According to GGA-PBEsol, the (11$\bar{2}$0) facet of trigonal CuInSe$_2$ (space group No. 156) (d$_{slab}$ = 6.1 Å) has a mean nearest-neighbour distance of 2.433 Å, an extent of the slab's atomic coordinates along the surface normal of 4.569 Å and a minimum interatomic distance of 2.338 Å. At the vdW-DF-cx level, VMo3Te2S6 (space group Pm) shows a N(E) within ~0.4 eV of E$_F$ of 0.396 states/eV per atom. According to SevenNet-0+D3(BJ) (machine-learned potential), a neutral O vacancy (site 2 of 2) in rhombohedral Li$_2$TaSbO$_6$ (space group No. 146) (40-atom supercell, referenced to the pure elements) has a ΔE$_f$ of 4.05 eV. According to r2SCAN+D4, a (001) film of MgCuAl2 (about 11 Å thick, with Ga for the outermost Al) has a vacuum work function of 4.57 eV. According to PBE+D3(BJ), a 2D slab of monoclinic InS (space group No. 12) (2 layers thick) has a mean nearest-neighbour distance of 2.555 Å, a distance between the outermost atomic planes of 7.384 Å and an average interlayer distance d of 4.342 Å. According to GGA-PBE, the (001) facet of monoclinic YNbO$_4$ (space group No. 13) (d$_{slab}$ = 5.3 Å) has a surface formation energy of 0.75 J m-2. According to GFN1-xTB (tight binding), rhombohedral Si$_7$P (space group No. 166) (far configuration) has a pair interaction energy (negative = attractive) of 0.106 eV. At the GGA-PBEsol level, the (010) surface of Ni2SiGe (space group Pmc21) (11.3 Å film) shows a vacuum work function of 4.43 eV. According to GGA-PBEsol, rhombohedral ScGa$_3$O$_6$ (space group No. 146) has a transverse sound velocity v$_t$ of the polycrystalline aggregate of 3.758 km/s and a θ$_D$^el of 570.5 K. According to GGA-PBEsol, orthorhombic ordered NbAs$_{0.5}$P$_{0.5}$ (space group No. 44) (biaxial ε$_∥$ = -0.75% on (001) ≡ {001}_tet) has a cell length a of 3.329 Å, a lattice parameter b of 3.377 Å and a lattice constant c of 11.53 Å. According to r2SCAN+rVV10, cubic Ti$_4$CN$_3$ (space group No. 221) has a volume per atom of 9.6 Å³/atom. According to GGA-PBEsol, a neutral In-on-Sc antisite (site 2 of 3) in monoclinic Sc$_3$InGa$_2$N$_6$ (space group No. 8) (24-atom supercell, referenced to the pure elements) has a ΔE$_f$ of 4.72 eV. According to GGA-PBE, In substituting for Sn in AgSnSe2 (space group R-3m) (1 in 7) has a cell length a of 4.059 Å, a lattice constant c of 19.77 Å, an average nearest-neighbor distance at the 6-coordinate dopant site of 2.847 Å and an atomic volume change ΔΩ/Ω$_0$ of -0.435 %. According to DFT-LDA, a neutral In-on-Ga antisite in CuAu-I ordered In$_{0.5}$Ga$_{0.5}$As (32-atom supercell) has a mean outward displacement of first-shell atoms from the defect site of 0.127 Å and a displacement d$_{max}$ of the most displaced host atom of 0.127 Å. At the GGA-PBEsol level, a neutral Si vacancy (next to 4 Si) in SnSi3Ge4 (space group P3m1) (32-atom cell, from the pure elements) (remark: doubtful: it includes the strain energy of another functional's geometry) shows a ΔE$_f$ of 2.42 eV. At the PET-OMat-S (machine-learned potential) level, the (111) surface of L12 AuPd3 (space group Pm-3m) (6.8 Å film) shows a surface formation energy of 1.21 J m-2.